DFT results

Crystal  Case  Method  Remark  log10 k_des (s⁻¹) at 200 °C  log10 k_des (s⁻¹) at 300 °C  log10 k_des (s⁻¹) at 400 °C
SiH3F/NiSi(111) with mixed Ni/Si termination  -  detailed balance with unit sticking on optB88-vdW//rev-vdW-DF2  the same calculation in rev-vdW-DF2 missed its lab check on binding energies  11.7  12.1  12.4
adsorbed C6H6 on Si-terminated tetragonal WSi2(112)  -  detailed balance with unit sticking on optB88-vdW//rev-vdW-DF2  the same calculation in rev-vdW-DF2 missed its lab check on binding energies  7.1  8.8  10.0
HBr on Si-terminated Mo5Si3(110)  -  detailed balance with unit sticking on r2SCAN+rVV10//rev-vdW-DF2  the same calculation in rev-vdW-DF2 missed its lab check on binding energies  11.2  11.7  12.1
C2H4/RhSi(011) (MnP-type, Si-terminated, axes b < a < c)  -  detailed balance with unit sticking on optB88-vdW//rev-vdW-DF2  the same calculation in rev-vdW-DF2 missed its lab check on binding energies  6.2  8.1  9.3
ScCl3/Al3Sc(111) with mixed Al/Sc termination  -  detailed balance with unit sticking on optB88-vdW//rev-vdW-DF2  the same calculation in rev-vdW-DF2 missed its lab check on binding energies  -14.2  -8.7  -4.9
Al(C2H5)2Cp adsorbed on Al-terminated RuAl(100)  -  detailed balance with unit sticking on rev-vdW-DF2  this method missed its lab check on binding energies  0.5  3.9  6.3
atomic I adsorbed on Sc/Si-terminated ScSi(010) (axes c < a < b)  -  detailed balance with unit sticking on r2SCAN+rVV10//rev-vdW-DF2  the same calculation in rev-vdW-DF2 missed its lab check on binding energies; the program warned about an electronic state  -28.3  -21.0  -15.8
adsorbed cyclo[C(CHCH3)CHCHCHCH] on the Si-terminated NiSi2(111) surface  -  detailed balance with unit sticking on RPBE//rev-vdW-DF2  the same calculation in rev-vdW-DF2 missed its lab check on binding energies  10.2  11.7  12.7
Mo(111) with adsorbed MoO2I2  -  detailed balance with unit sticking on r2SCAN+rVV10//rev-vdW-DF2  the same calculation in rev-vdW-DF2 missed its lab check on binding energies; a bond is so stretched that an adsorbate may be little more than its pieces; some starts fell apart, so it may be short-lived  -66.3  -51.6  -41.2
AlH2F adsorbed on Al/Ni-terminated NiAl(110)  -  detailed balance with unit sticking on optB88-vdW//rev-vdW-DF2  the same calculation in rev-vdW-DF2 missed its lab check on binding energies  -2.7  0.7  3.1
MoH2Cp2 adsorbed on Si-terminated hexagonal MoSi2(10-11)  -  detailed balance with unit sticking on r2SCAN+rVV10//rev-vdW-DF2  the same calculation in rev-vdW-DF2 missed its lab check on binding energies  3.5  5.9  7.5
NHNH/TiN(100) with mixed N/Ti termination  -  detailed balance with unit sticking on r2SCAN+rVV10//rev-vdW-DF2  the same calculation in rev-vdW-DF2 missed its lab check on binding energies  -6.7  -2.6  0.2
iPr-dad adsorbed on Al/Co-terminated CoAl(110)  iPr-dad: 1,4-diisopropyl-1,4-diazabutadiene  detailed balance with unit sticking on r2SCAN+rVV10//rev-vdW-DF2  the same calculation in rev-vdW-DF2 missed its lab check on binding energies; the slab's lower magnetic state isn't used  -17.8  -11.2  -6.6
Ir(211) with adsorbed SiH2F2  -  detailed balance with unit sticking on rev-vdW-DF2  this method missed its lab check on binding energies; some starts fell apart, so it may be short-lived  12.2  12.6  12.8
AlH(N(CH3)2)2 adsorbed on Al-terminated γ-TiAl(110)  -  detailed balance with unit sticking on optB88-vdW//rev-vdW-DF2  the same calculation in rev-vdW-DF2 missed its lab check on binding energies  -9.9  -4.7  -1.2
AlH2I/RhAl(110) with mixed Al/Rh termination  -  detailed balance with unit sticking on r2SCAN+rVV10//rev-vdW-DF2  the same calculation in rev-vdW-DF2 missed its lab check on binding energies; a bond is so stretched that an adsorbate may be little more than its pieces; some starts fell apart, so it may be short-lived  -22.4  -15.7  -11.0
CH2NH adsorbed on Ni-terminated δ-Ni2Si(100) (axes b < a < c)  -  detailed balance with unit sticking on r2SCAN+rVV10//rev-vdW-DF2  the same calculation in rev-vdW-DF2 missed its lab check on binding energies  -0.7  2.4  4.6
AlH3(N(CH3)3) adsorbate on Ni(111)  -  detailed balance with unit sticking on RPBE//rev-vdW-DF2  the same calculation in rev-vdW-DF2 missed its lab check on binding energies  -1.1  2.0  4.2
cyclo[CH2CH2CH2CH2CHCH] adsorbed on Si-terminated TiSi(210) (axes b < c < a)  -  detailed balance with unit sticking on r2SCAN+rVV10//rev-vdW-DF2  the same calculation in rev-vdW-DF2 missed its lab check on binding energies  7.7  9.1  10.1
HiPr-amd adsorbed on Si-terminated CoSi2(111)  HiPr-amd: N,N'-diisopropylacetamidine  detailed balance with unit sticking on rev-vdW-DF2  this method missed its lab check on binding energies  3.4  6.1  8.0
Rh(211) with adsorbed CH2CHCHCO  -  detailed balance with unit sticking on r2SCAN+rVV10//rev-vdW-DF2  the same calculation in rev-vdW-DF2 missed its lab check on binding energies; the slab's lower magnetic state isn't used  -19.4  -12.6  -8.0
Ru(0001) with adsorbed NH3  -  detailed balance with unit sticking on RPBE//rev-vdW-DF2  the same calculation in rev-vdW-DF2 missed its lab check on binding energies  9.5  10.4  11.1
NO adsorbed on Si-terminated C49-TiSi2(021) (axes a < c < b)  -  detailed balance with unit sticking on rev-vdW-DF2  this method missed its lab check on binding energies; the surface itself rearranges  -11.5  -6.5  -3.0
CH3 on β-Mo2N(001) with both Mo and N atoms in the terminating layer  -  detailed balance with unit sticking on optB88-vdW//rev-vdW-DF2  the same calculation in rev-vdW-DF2 missed its lab check on binding energies  -6.4  -2.4  0.3
surface-bound CH3CHCHC(CH3)O on aluminum-terminated θ-CuAl2(001)  -  detailed balance with unit sticking on RPBE//rev-vdW-DF2  the same calculation in rev-vdW-DF2 missed its lab check on binding energies  6.9  9.0  10.4
Pt(111) with adsorbed NO  -  detailed balance with unit sticking on RPBE//rev-vdW-DF2  the same calculation in rev-vdW-DF2 missed its lab check on binding energies  2.9  5.3  6.9
Si3H8 adsorbed on Si-terminated ZrSi2(021) (axes c < a < b)  -  detailed balance with unit sticking on r2SCAN+rVV10//rev-vdW-DF2  the same calculation in rev-vdW-DF2 missed its lab check on binding energies; a pose with a barely broken bond is lower; some starts fell apart, so it may be short-lived  10.1  11.4  12.3
W(110) with adsorbed WO2  -  detailed balance with unit sticking on optB88-vdW//rev-vdW-DF2  the same calculation in rev-vdW-DF2 missed its lab check on binding energies  -49.2  -37.5  -29.3
IrF5/IrSi(011), Si-terminated, axes b < a < c  -  detailed balance with unit sticking on rev-vdW-DF2  this method missed its lab check on binding energies; some starts fell apart, so it may be short-lived  -41.7  -31.2  -23.9
CH3CH2CH3 adsorbed on Si-terminated NbSi2(10-12)  -  detailed balance with unit sticking on r2SCAN+rVV10//rev-vdW-DF2  the same calculation in rev-vdW-DF2 missed its lab check on binding energies  12.2  12.6  12.8
Al(CH3)Cl2/IrAl(110) with mixed Al/Ir termination  -  detailed balance with unit sticking on r2SCAN+rVV10//rev-vdW-DF2  the same calculation in rev-vdW-DF2 missed its lab check on binding energies  -4.8  -1.0  1.6